Simulation summary

At the transition-state theory on r2SCAN+rVV10 level, one NO molecule in amorphous SiOCN with 11% H (modelled as Si40O40N18C10H14) (at one cell's bottleneck, in a ring of 10 Si, 2 C, 2 N and 6 O atoms, centred 2.16 Å from the nearest atom of the undisturbed glass, closest contact N to O 2.30 Å) (remark: not checked against measurements; the glass is a bond-switching model; the search can miss sites where the gas takes an electron or reacts; uncertain by an order of magnitude or more; a real film may be far more permeable) shows a base-10 logarithm of the gas permeability of that cell in mol/(m·s·Pa) at 200 °C in the dilute limit of -19.9 and a base-10 logarithm of the gas permeability of that cell in mol/(m·s·Pa) at 400 °C in the dilute limit of -18.4. At the r²SCAN level, wurtzite GaN with In on 33.3% of the cation sites ((0001) film at +3% biaxial strain, one quasi-random Ga32In16N48 cell) (remark: not checked against measurements) shows a squared thickness-mode coupling factor k_t² of 5.8 %. According to binary-encounter-Bethe (BEB) theory on Hartree-Fock orbitals with an ωB97M-V threshold, gaseous GaMe2Cl (name: chlorodimethylgallium) (remark: not checked against measurements) has a total electron-impact ionization cross section Q_ion(12 eV) of 0.247 Å², a total electron-impact ionization cross section Q_ion(15 eV) of 1.43 Å², a total electron-impact ionization cross section Q_ion(20 eV) of 4.32 Å², a total electron-impact ionization cross section Q_ion(30 eV) of 8.14 Å², a total electron-impact ionization cross section Q_ion(50 eV) of 11.3 Å² and a total electron-impact ionization cross section Q_ion(70 eV) of 11.9 Å². According to PBE0-D3(BJ)//ωB97X-D3(BJ), gaseous Ti(C5Me5)(OMe)2⁻ (singlet, anion of: dimethoxo(pentamethylcyclopentadienyl)titanium) (remark: a ground state's spin is unsure; more diffuse functions might bind the anion more; the ion is at best metastable) has a S–T gap E_triplet − E_singlet (without ZPVE) of -0.03 eV. At the HSE06 level, sulfur adatom on free-standing single-layer 1T-PtS2 shows a thermodynamically stable charge state with the Fermi level at mid-gap of 0.00 e and an only thermodynamically stable charge state of 0.00 e. According to r2SCAN+rVV10, a 180° ferroelectric domain wall lying in the (10-10) plane of wurtzite GaN (zigzag inversion domain boundary of IDB* type, (0001) biaxial strain of -2%) (remark: this method missed its lab check) has an excess thickness due to the domain wall of 4 pm. At the ωB97M(2)//PBE0-D3(BJ) level, the gas-phase reaction InMe2(NHiPr) → InMe2(NH2) + propene (remark: not checked against measurements) shows an enthalpy change of the reaction at 298 K of 67.1 kJ mol⁻¹. At the r2SCAN on HSE06 geometries level, C on Si's site next to a vacancy of O in alpha-quartz SiO2 (P3221) (charge +1, spin 1/2, about C1 symmetry, nucleus: O with 1 C at 1.28 Å and 1 Si at 1.71 Å, 3.62 Å from the atom with the most spin) (remark: this charge is never the stable one) shows an oxygen-17 quadrupole coupling constant (QCC) of -8.99 MHz and an atomic spin population (Voronoi partitioning) of 0.016 electrons. According to optB88-vdW//rev-vdW-DF2, the CH3CH(CH2)NCH adsorbate on the Al/Co-terminated CoAl(110) facet (remark: the same calculation in rev-vdW-DF2 missed its lab check) has a formation energy taking CH4(g), NH3(g) and H2(g) as reference states of 2.89 eV. According to r²SCAN, an O atom (bonded to 2 In and 1 Ga; 2.23 Å from the defect) at interstitial H (charge +1; as a hydroxyl; nearest metals In at 2.5 Å, In at 2.7 Å, In at 2.7 Å, In at 2.9 Å and In at 3.2 Å) in amorphous In-Ga-O with In:Ga = 3:1 (remark: not checked against measurements; a learned potential made the glass; without the cell's charged background, about 0.2 eV higher per unit of positive charge; with the core hole its sign may differ) has an initial-state O 1s binding energy relative to the average for oxygen in the defect-free film of -0.03 eV and an initial-state O 1s core-level binding energy shift relative to the same atom in the defect-free structure of 0.15 eV. At the transition-state theory with Eckart tunneling on PW6B95-D3(BJ)//ωB97X-D3(BJ) level, the gas-phase oxidative addition Ir(acac)(CO)2 + Si2H6 → Ir(SiH3)2(acac)(CO)2 (acac: acetylacetonate) (remark: the same calculation in ωB97M-V missed its lab check on rates; may be far slower at low pressure) shows a log₁₀ of the rate coefficient in cm³ molecule⁻¹ s⁻¹ at 100 °C in the high-pressure limit of -25.4, a log₁₀ of the rate coefficient in cm³ molecule⁻¹ s⁻¹ at 200 °C in the high-pressure limit of -23.2, a log₁₀ of the rate coefficient in cm³ molecule⁻¹ s⁻¹ at 300 °C in the high-pressure limit of -21.7 and a log₁₀ of the rate coefficient in cm³ molecule⁻¹ s⁻¹ at 400 °C in the high-pressure limit of -20.6. At the ωB97X-D3(BJ) level, the gas-phase reaction HfCp2Cl2 + Si(OH)2(OSiH3)2 → Hf(OSi(OH)(OSiH3)2)Cp2Cl + HCl (second reactant: a molecular model of a geminal silanol; surface modeled: silica) shows a distance between the Hf and Cl atoms of the reacting bond in the first reactant of 2.41 Å, a MBO of the reacting Hf–Cl bond in reactant 1 of 1.03, a Hf partial charge in the first reactant (Hirshfeld scheme) of 0.51 e, a d(H–O) of the reacting bond in the second reactant of 0.96 Å and a BO_Mayer(H–O) of the reacting bond in reactant 2 of 0.93. At the PBEsol + Boltzmann transport with a constant relaxation time level, LiAg2Al (Fm-3m) (r2SCAN structure) (remark: the same calculation in r2SCAN missed its lab check on Hall coefficients for a constant mean free path) shows an ordinary Hall coefficient R_0 in the weak-field limit at 295 K (negative for electron-like carriers) of 0.466 ×10⁻¹⁰ m³/C. According to r2SCAN + transition-state theory, H interstitial in an amorphous Ga-Zn mixed oxide (Ga:Zn = 2:1 by moles of metal) (simulation cell of 168 atoms, sample ID 1) (remark: a learned potential made the glass; the activation energy is too high, to judge by measurements) has a lg(D / cm² s⁻¹) at 100 °C, Fermi level at E_C, with trapping at charge -1 of -16.4, a lg(D / cm² s⁻¹) at 200 °C, Fermi level at E_C, with trapping at charge -1 of -13.2, a lg(D / cm² s⁻¹) at 300 °C, Fermi level at E_C, with trapping at charge -1 of -11.1 and a lg(D / cm² s⁻¹) at 400 °C, Fermi level at E_C, with trapping at charge -1 of -9.6. At the r2SCAN-D4//ωB97X-D3(BJ) level, the gas-phase dissociative ionization e⁻ + MoO(Me-amd) → MoO + Me-amd⁺ (rearranged) + 2 e⁻ (Me-amd: N,N'-dimethylacetamidinato) (remark: not checked against measurements) shows an E_th (thermochemical, 0 K) of 12.65 eV. At the ωB97M-V//ωB97X-D3(BJ) level, formation of the Cl⁺ fragment ion from gaseous HfCl3(NC4H8)⁺ by neutral loss of HfCl2(NC4H8) (ligand: pyrrolidino) (remark: not checked against measurements) shows a reaction energy for dissociation at 0 K of 10.09 eV. According to r2SCAN+rVV10, a free-standing HfO2 slab (parent phase: monoclinic P21/c, orientation: (-101), cation layers: 8) (ε_xx = ε_yy = +3%, clean slab) (remark: not checked against measurements) has a magnitude of the in-plane relative cation–anion displacement in the middle of the slab of 0.043 Å and a magnitude of the out-of-plane cation–anion polar displacement at the film center of 0.000 Å. At the r2SCAN on r2SCAN+rVV10 geometries level, a C atom (in C5H8InO3; bonded to 3 H and C; one of 2 alike) of the adsorbed product of the step O-In(acac)2* + H2O → O-In(OH)(acac)* + Hacac (earlier: In(acac)3 binds at O-H and loses acac as Hacac) on amorphous InGaZnO4 with 6.9 OH per nm² (coverage 0.86 per nm²) (remark: one small patch, and a learned potential made the glass; the surface is metastable, as it has a lower form; the product may have lower forms) shows a Bader charge on C in the ground state of -0.03 e, a Bader charge of C with the core hole (hole charge included) of -1.13 e and an adsorbate Bader electron gain in the core-hole state (overstates charge transfer) of 0.10. According to r2SCAN+rVV10, Ca-substituted m-phase HfO2 (P21/c) with a Ca cation fraction of 3.12% and a compensating O-vacancy fraction of 1.56% (ε_xx = ε_yy = +3% referred to the polar phase's (001) plane, this phase's own lowest-energy orientation, one SQS realization, Hf31CaO63) has an effective coordination number (ECN) of Ca of 5.9, an average bond length of Ca of 2.275 Å, an effective coordination number (ECN) of Hf of 6.6, an average bond length of Hf of 2.128 Å, an effective coordination number (ECN) of O of 3.4 and an average bond length of O of 2.132 Å. At the BEEF-vdW on rescaled rev-vdW-DF2 geometries level, Ga in place of one Nb atom 3.3 Å below the Si-terminated NbSi2(10-12) surface (remark: the same calculation in rev-vdW-DF2 missed its lab check on pure metals) shows a substitutional impurity formation energy (μ_Ga set by gaseous GaH3 minus 3/2 H2, μ_Nb by bulk solid Nb) of 2.13 eV and a solute segregation energy (zero at the corresponding site 4.1 Å deep, negative where this site is more stable) of -0.47 eV. According to rev-vdW-DF2//r2SCAN+rVV10, the reaction Ti* + 4 F* + 3 HCl(g) → Ti vacancy + TiFCl3(g) + 3 HF(g) at a top Ti atom (originally bonded to 4 O and 2 F) on fluorinated anatase TiO2(101), with 10.3 F per nm² (1.16 nm² cell) (remark: r2SCAN+rVV10 missed its lab check on which materials etch) has a ΔE_rxn per atom removed (overall reaction) of 3.56 eV. At the PBEsol on r2SCAN geometries level, interstitial In in amorphous Ta2N (initially placed in the largest voids and relaxed, averaged over sites) (remark: not checked against measurements; a learned potential made the glass) shows a formation energy with μ_In = E(bulk In) of 1.14 eV. At the B2GP-PLYP-D3(BJ)//ωB97X-D3(BJ) level, the gas-phase dissociative ionization e⁻ + GeF2Br → GeF2 + Br⁺ + 2 e⁻ (remark: not checked against measurements) shows an E_th (thermochemical, 0 K) of 12.75 eV. At the rev-vdW-DF2//r2SCAN+rVV10 level, the reaction N-H* + Ru(tmm)(CO)3 → N-Ru(CO)3(tmm·H)* (Ru(tmm)(CO)3 = tricarbonyl(trimethylenemethane)ruthenium) on amorphous Si3N4 with 4.3 NH2 and 4.3 NH per nm² (1.16 nm² cell) (remark: r2SCAN+rVV10 missed its lab check on barriers; its edge-sharing tetrahedra may be unusually reactive; one patch of a glass that a learned potential made; the adsorbed and transition states count from slightly different forms of the surface; the reference surface relaxed to a lower form; the saddle may be that of another motion; the slab has a lower form) shows an energy barrier with respect to the adsorbed state of 0.97 eV.